First-principles data

Within r²SCAN, the Pᵢ defect in zinc blende InP (F-43m) (N↑ − N↓ equivalent to 0 μB at q = +3 and 1 μB at q = +2) (remark: one charge is never the lowest (negative U)) is found to have a mass-weighted displacement ΔQ between the charge states (+3/+2) of 5.40 amu^½ Å and a largest displacement of an atom between the charge states (+3/+2) of 0.63 Å.
The S_O defect in beta-Ga₂O₃ (O sublattice position coordinated by 3 Ga atoms, mean separation 1.91 Å, total spin magnetization 1 μB (charge state +1), 0 μB (charge state 0)) was studied in r²SCAN (remark: one charge is never the lowest (negative U)), where its mass-weighted displacement ΔQ between the charge states (+1/0) equals 2.30 amu^½ Å and its largest displacement of an atom between the charge states (+1/0) equals 0.17 Å.
A vacancy of O next to a vacancy of O in α-quartz SiO2 (P3221) (net spin 1 μB at charge +3 and 0 μB at charge +2, in a metastable form at charge +2) was studied in HISS (remark: one charge is never the lowest (negative U); an unsure charge correction), where its mass-weighted displacement ΔQ between the charge states (+3/+2) equals 10.73 amu^½ Å and its largest displacement of an atom between the charge states (+3/+2) equals 1.67 Å.
Within DD-r2SCAN, the N_O defect in ordered Hf₀.₅Zr₀.₅O₂ (Pc) (O site, 2 Hf + 1 Zr neighbours at a mean 2.11 Å, net moment 1 μB at charge +2 and 0 μB at charge +1, metastable form at charge +2) is found to have a mass-weighted displacement ΔQ between the charge states (+2/+1) of 2.96 amu^½ Å and a largest displacement of an atom between the charge states (+2/+1) of 0.25 Å.
interstitial H near the interface of amorphous La2O3 on amorphous SiO2 (4.2 Å into the amorphous SiO2 from interface 1, bonded to 1 O at charge +1, bonded to 1 Si at charge -1) was studied in HSE (remark: one site in one model; a metastable level; not converged with the cell's size; its depth differs with its charge; this method missed its lab check; includes rebonding), where its mass-weighted displacement ΔQ between the charge states (+1/0) equals 13.8 amu^½ Å.
Bi on La's site in hexagonal La2O3 (P-3m1) (net spin 1 μB at charge +1 and 0 μB at charge 0) was studied in HSE (remark: one charge is never the lowest (negative U)), where its mass-weighted displacement ΔQ between the charge states (+1/0) equals 2.24 amu^½ Å and its largest displacement of an atom between the charge states (+1/0) equals 0.14 Å.
Within HSE, V_In near the interface of Al₂O₃ with cation-terminated In₀.₅Ga₀.₅As(001) (9.3 Å into the In0.5Ga0.5As from interface 2, the lower cation-terminated (001) face of In0.5Ga0.5As against Al2O3, at a site bonded to 4 As) (remark: one site in one model; the defect moves or rebonds away from this site; this method missed its lab check; includes rebonding) is found to have a mass-weighted displacement ΔQ between the charge states (+3/+1) of 34.6 amu^½ Å.
Within HISS, the S_As-V_As associate in zinc blende GaAs (F-43m) (N↑ − N↓ equivalent to 0 μB at q = 0 and 1 μB at q = -1) (remark: the same atoms are lower as another defect; it has rearranged away from the named sites) is found to have a mass-weighted displacement ΔQ between the charge states (0/-1) of 17.98 amu^½ Å and a largest displacement of an atom between the charge states (0/-1) of 1.85 Å.
The Sr_Zr defect in monoclinic ZrO₂ (P2₁/c) (total magnetic moment 0 μB for q = 0 and 1 μB for q = -1, metastable configuration at q = 0) was studied in r²SCAN (remark: one charge is never the lowest (negative U)), where its mass-weighted displacement ΔQ between the charge states (0/-1) equals 3.96 amu^½ Å and its largest displacement of an atom between the charge states (0/-1) equals 0.45 Å.
Within HSE, the O_N defect in hexagonal BN (N↑ − N↓ equivalent to 0 μB at q = +1 and 1 μB at q = 0) is found to have a mass-weighted displacement ΔQ between the charge states (+1/0) of 1.98 amu^½ Å and a largest displacement of an atom between the charge states (+1/0) of 0.37 Å.
Within HSE, an extra germanium atom in an interstitial position near the boundary between HfO₂/SiO₂ and the (001) face of Si₀.₇₅Ge₀.₂₅ strained to match silicon (7.0 Å into the Si0.75Ge0.25 from interface 4, the lower (001) face of Si0.75Ge0.25 against SiO2, bonded to 2 Ge + 4 Si at charge +2, bonded to 3 Si at charge -2) (remark: one site in one model; this method missed its lab check; includes rebonding) is found to have a mass-weighted displacement ΔQ between the charge states (+2/0) of 37.3 amu^½ Å.
Within HSE, a vacant N site close to the coherent, pseudomorphic Al₀.₅Ga₀.₅N/GaN(0001) interface (6.1 Å into the GaN from interface 2 (N-face (000-1) GaN against Al₀.₅Ga₀.₅N), site bonded to 4 Ga) (remark: one site in one model; this method missed its lab check) is found to have a mass-weighted displacement ΔQ between the charge states (+3/+1) of 7.6 amu^½ Å.
The Mg_Si-Hᵢ associate in 4H-SiC (at the k site of Si, total magnetic moment 1 μ_B for q = 0 and 0 μ_B for q = -1) was studied in HISS, where its mass-weighted displacement ΔQ between the charge states (0/-1) equals 0.90 amu^½ Å and its largest displacement of an atom between the charge states (0/-1) equals 0.08 Å.
Cl on S's site in 2H-MoS2 (P63/mmc) (net spin 0 μB at charge +1 and 1 μB at charge 0) was studied in DD-r2SCAN, where its mass-weighted displacement ΔQ between the charge states (+1/0) equals 1.75 amu^½ Å and its largest displacement of an atom between the charge states (+1/0) equals 0.17 Å.
interstitial O near the SiO₂/Si(110) interface (d = 5.7 Å from interface 2 (a-SiO₂ side), H_1O_1 neighbour shell at q = 0, H_1Si_1 at q = -2) was studied in HSE (remark: one site in one model; a metastable level; the defect moves or rebonds away from this site; not converged with the cell's size; this method missed its lab check; includes rebonding), where its mass-weighted displacement ΔQ between the charge states (-1/-2) equals 11.5 amu^½ Å.
Within HSE, the Mg_Si-Si_N associate in beta-Si₃N₄ (N sublattice position coordinated by 3 Si atoms, mean separation 1.73 Å, total spin magnetization 0 μB (charge state +1), 1 μB (charge state 0)) is found to have a mass-weighted displacement ΔQ between the charge states (+1/0) of 2.23 amu^½ Å and a largest displacement of an atom between the charge states (+1/0) of 0.28 Å.
Within HSE, a Ga vacancy near the interface of pseudomorphic Al0.25Ga0.75N on GaN(0001) (3.6 Å into the GaN from interface 1, the Ga face, (0001), of GaN against Al0.25Ga0.75N, at a site bonded to 4 N) (remark: one site in one model; the defect moves or rebonds away from this site; this method missed its lab check; includes rebonding) is found to have a mass-weighted displacement ΔQ between the charge states (+3/0) of 11.7 amu^½ Å.
interstitial H near the GeO₂/Ge(111) interface (z = 2.2 Å into a-GeO₂ (z = 0 at interface 1), nearest bonded atoms 1 O at q = +1 and 1 O at q = -1) was studied in HSE (remark: one site in one model; includes a wider rearrangement of the stack; the H stays a proton, with its electrons on the stack's own atoms; this method missed its lab check; includes rebonding), where its mass-weighted displacement ΔQ between the charge states (+1/-1) equals 28.3 amu^½ Å.
Ti on Ga's site in zinc-blende GaP (F-43m) (net spin 0 μB at charge +1 and 1 μB at charge 0) was studied in DD-r2SCAN, where its mass-weighted displacement ΔQ between the charge states (+1/0) equals 1.14 amu^½ Å and its largest displacement of an atom between the charge states (+1/0) equals 0.05 Å.
The Al_Ge-Al_Ge associate in alpha-Ge (N↑ − N↓ equivalent to 1 μB at q = -1 and 0 μB at q = -2) was studied in DD-r2SCAN (remark: the pair isn't bound at some charges), where its mass-weighted displacement ΔQ between the charge states (-1/-2) equals 1.76 amu^½ Å and its largest displacement of an atom between the charge states (-1/-2) equals 0.07 Å.
The Ir_Al defect in wurtzite AlN (N↑ − N↓ equivalent to 0 μB at q = +2 and 1 μB at q = +1) was studied in DD-r2SCAN, where its mass-weighted displacement ΔQ between the charge states (+2/+1) equals 1.33 amu^½ Å and its largest displacement of an atom between the charge states (+2/+1) equals 0.14 Å.
Within DD-r2SCAN, the Si_C-Hᵢ associate in diamond (C) (total magnetic moment 0 μB for q = +1 and 1 μB for q = 0, metastable configuration at q = +1) (remark: the pair isn't bound at some charges) is found to have a mass-weighted displacement ΔQ between the charge states (+1/0) of 2.52 amu^½ Å and a largest displacement of an atom between the charge states (+1/0) of 1.18 Å.
Within HSE, N on O's site next to Ta on Hf's site in monoclinic HfO2 (P21/c) (on the O site with 4 Hf neighbours at a mean 2.20 Å, net spin 1 μB at charge -1 and 2 μB at charge -2) (remark: the pair isn't bound at some charges) is found to have a mass-weighted displacement ΔQ between the charge states (-1/-2) of 1.36 amu^½ Å and a largest displacement of an atom between the charge states (-1/-2) of 0.09 Å.
Within HSE, the Ag_Ti defect in tetragonal TiSrO₃ (N↑ − N↓ equivalent to 1 μB at q = -2 and 0 μB at q = -3) (remark: depends on the cell's size; may include a distortion of the host itself) is found to have a mass-weighted displacement ΔQ between the charge states (-2/-3) of 3.62 amu^½ Å and a largest displacement of an atom between the charge states (-2/-3) of 0.30 Å.
The Re_Al defect in alpha-Al₂O₃ (R-3c) (N↑ − N↓ equivalent to 1 μB at q = -3 and 0 μB at q = -4) was studied in DD-r2SCAN (remark: one charge is never the lowest (negative U); an unsure charge correction), where its mass-weighted displacement ΔQ between the charge states (-3/-4) equals 5.44 amu^½ Å and its largest displacement of an atom between the charge states (-3/-4) equals 0.60 Å.
Within DD-r2SCAN, the Mg_Ga-V_N associate in wurtzite GaN (N↑ − N↓ equivalent to 0 μB at q = +2 and 1 μB at q = +1) (remark: one charge is never the lowest (negative U)) is found to have a mass-weighted displacement ΔQ between the charge states (+2/+1) of 3.73 amu^½ Å and a largest displacement of an atom between the charge states (+2/+1) of 0.24 Å.
Within HISS, the Zn_Si-Crᵢ associate in c-Si (N↑ − N↓ equivalent to 4 μB at q = 0 and 5 μB at q = -1) is found to have a mass-weighted displacement ΔQ between the charge states (0/-1) of 1.40 amu^½ Å and a largest displacement of an atom between the charge states (0/-1) of 0.09 Å.
Within HSE, an O-vacancy defect near the HfO₂(100) (orthorhombic)/SiO₂ (amorphous) interface (o-HfO₂, 0.3 Å from interface 1, 2×Hf + 1×Si coordination) (remark: one site in one model; this method missed its lab check; includes rebonding) is found to have a mass-weighted displacement ΔQ between the charge states (+2/0) of 12.9 amu^½ Å.
an O vacancy near the interface of SiO₂ on relaxed Si₀.₂₅Ge₀.₇₅(001) (interface 2, depth 2.9 Å into a-SiO₂, 2 silicon neighbors) was studied in HSE (remark: one site in one model; one charge is only metastable; this method missed its lab check; includes rebonding), where its mass-weighted displacement ΔQ between the charge states (+2/+1) equals 8.5 amu^½ Å.
Within HSE, interstitial O near the HfO₂/Ge(001) interface (0.5 Å into the Ge from interface 1, the upper (001) face of Ge against HfO2, bonded to 2 Ge at charge +2, bonded to 1 Ge + 1 Hf at charge -2) (remark: one site in one model; one charge is only metastable; includes a wider rearrangement of the stack; not converged with the cell's size; this method missed its lab check; includes rebonding) is found to have a mass-weighted displacement ΔQ between the charge states (+1/0) of 6.1 amu^½ Å.
Within HSE, the oxygen vacancy near the interface between amorphous Al₂O₃ and ZnO(11-20) (a-Al₂O₃ side, 0.5 Å from interface 1, local coordination 2 Al + 1 Zn) (remark: one site in one model; one charge is only metastable; a lower structure may be missing; this method missed its lab check; includes rebonding) is found to have a mass-weighted displacement ΔQ between the charge states (+2/0) of 10.1 amu^½ Å.
C on O's site in rutile SnO2 (P42/mnm) (net spin 0 μB at charge +4 and 1 μB at charge +3, in a metastable form at charge +4 and +3) was studied in HSE (remark: it has rearranged away from the named sites; one charge is never the lowest (negative U); the same atoms are lower as another defect), where its mass-weighted displacement ΔQ between the charge states (+4/+3) equals 3.24 amu^½ Å and its largest displacement of an atom between the charge states (+4/+3) equals 0.22 Å.